DFT results

amorphous InGaZnO₄ generated with a cooling rate of 270 K/ps, O atom (bonded to 1 In and 2 Ga; 3.47 Å from the defect) at an O vacancy holding one H (charge +1; as H on metal; the missing O was bonded to 2 In and 1 Ga; nearest metals Ga at 1.9 Å, In at 2.1 Å, In at 2.5 Å, Ga at 3.5 Å and In at 3.5 Å) | LAK on r2SCAN geometries (remark: such values missed their lab check; a learned potential made the glass) | quadrupole coupling C_Q of ¹⁷O: 5.14 MHz